First-principles data

WC run on Mo2AsP in Pmn21, (100) surface, 6.5 Å film finished: calculated bandgap energy = 0.00 eV